Computed values

optB88-vdW//rev-vdW-DF2 predicts that the reaction Ni(dmap)* → Ni(CH3N(CH3)CH2C(CH3)O)* + H* on Ni(111) (dmap: 1-dimethylamino-2-propoxide) (remark: this method puts whole depositions too far uphill) has a reaction energy relative to isolated adsorbed species, without coadsorbate interactions of 0.17 eV.

r2SCAN+rVV10 predicts that the etch step *RuO2F + *F → RuO2F2(g) (the Ru is an adatom, and takes F from the terrace) on Ru(0001) with 1.0 F per nm² on its terrace (1.01 nm² cell) (remark: not checked against measurements) has a reaction energy including product desorption of 5.51 eV.

rev-vdW-DF2 on r2SCAN+rVV10 geometries gives the reaction Y-O + H2O → Y-OH + H-O of one molecule with one Y-O bond in vitreous Y2O3 (single reaction site picked for a low TS: breaking bond 2.32 Å, first shell of attacked Y 6 O, first shell of leaving O 3 Y, angles to the bond at leaving atom 96° and 131°) (remark: the same calculation in r2SCAN+rVV10 missed its lab check on reaction energies; a learned potential made the glass; other bonds change too; the search is unsure in glasses with a metal; the molecule falls apart with no barrier) a reaction energy relative to the gas-phase molecule and the pristine glass (negative = exothermic) of -1.14 eV.

rev-vdW-DF2 predicts that the formation of adsorbed atomic Al and adsorbed N(CH3)2 from Al(N(CH3)2)* on Mo(111) (remark: this method puts whole depositions too far uphill) has a reaction energy relative to isolated adsorbed species, without coadsorbate interactions of -0.06 eV.

optB88-vdW//rev-vdW-DF2 predicts that the reaction AlBrI* → AlBr* + I* on Al-terminated γ-TiAl(110) (remark: this method puts whole depositions too far uphill) has a reaction energy relative to isolated adsorbed species, without coadsorbate interactions of 0.17 eV.

optB88-vdW//rev-vdW-DF2 predicts that the reaction Mo(NH3)(Cp)* → Mo(NH2)(Cp)* + H* on Mo/N-terminated β-Mo2N(001) (remark: this method puts whole depositions too far uphill) has a reaction energy relative to isolated adsorbed species, without coadsorbate interactions of -1.31 eV.

r2SCAN+rVV10 gives the reaction O-H* + Hf(NMe2)4 → O-Hf(NMe2)3* + HNMe2 (with further changes of bonds; Hf(NMe2)4 = tetrakis(dimethylamido)hafnium) on amorphous Si2N2O functionalized with NH2 at 1.7/nm², OH at 3.4/nm² and NH at 3.4/nm² (slab cell with a surface area of 1.18 nm²) (remark: not checked against measurements; its edge-sharing tetrahedra may be unusually reactive; one patch of a glass that a learned potential made; other bonds change too; the slab has a lower form) a reaction energy from the separated reactants to the adsorbed products of -2.31 eV, a reaction energy from the separated reactants to the separated products of -1.77 eV and a gaseous product desorption energy of 0.54 eV.

optB88-vdW//rev-vdW-DF2 predicts that the reaction CHCHC* → CHC* + CH* on Si-terminated TaSi2(10-12) (remark: not checked against measurements; the surface itself rearranges) has a reaction energy relative to isolated adsorbed species, without coadsorbate interactions of 0.26 eV.

RPBE//rev-vdW-DF2 predicts that the reaction CH2OH* → HCHO* + H* on Al-terminated Al3Ta(110) (remark: not checked against measurements) has a reaction energy relative to isolated adsorbed species, without coadsorbate interactions of 0.29 eV.

optB88-vdW//rev-vdW-DF2 gives the reaction SiI2OH* → SiIOH* + I* on Si-terminated tetragonal MoSi2(112) (remark: not checked against measurements) a reaction energy relative to isolated adsorbed species, without coadsorbate interactions of -0.34 eV.

rev-vdW-DF2 gives the reaction Ir(acac)(CO)2* + O* → Ir(CO)2* + CH3C(O)2CHC(CH3)O* on Ir(211) (acac: acetylacetonate) (remark: this method puts whole depositions too far uphill) a reaction energy relative to isolated adsorbed species, without coadsorbate interactions of 0.47 eV.

optB88-vdW//rev-vdW-DF2 predicts that the reaction Ti(N(CH3)2)2* + H* → Ti(N(CH3)2)* + HN(CH3)2* on Si-terminated C54-TiSi2(111) (remark: this method puts whole depositions too far uphill) has a reaction energy relative to isolated adsorbed species, without coadsorbate interactions of 0.21 eV.

optB88-vdW//rev-vdW-DF2 gives the reaction SiH3I* → SiH3* + I* on Si-terminated Mo3Si(110) (remark: not checked against measurements) a reaction energy relative to isolated adsorbed species, without coadsorbate interactions of -0.20 eV.

r2SCAN+rVV10//rev-vdW-DF2 gives the reaction Al(dmap)Cl2* → AlCl2* + dmap* on Al/Ni-terminated NiAl(110) (dmap: 1-dimethylamino-2-propoxide) (remark: this method puts whole depositions too far uphill; an adsorbate has partly split) a reaction energy relative to isolated adsorbed species, without coadsorbate interactions of 0.81 eV.

optB88-vdW//rev-vdW-DF2 gives surface decomposition of NbCl2* to NbCl* + Cl* on the Si termination of NbSi2(10-12) (remark: this method puts whole depositions too far uphill; the surface itself rearranges) a reaction energy relative to isolated adsorbed species, without coadsorbate interactions of -0.09 eV.

optB88-vdW//rev-vdW-DF2 predicts that the dissociation of adsorbed Ti(NH3)I2 into adsorbed Ti(NH3)I and I on the N/Ti-terminated TiN(100) surface (remark: this method puts whole depositions too far uphill) has a reaction energy relative to isolated adsorbed species, without coadsorbate interactions of 0.83 eV.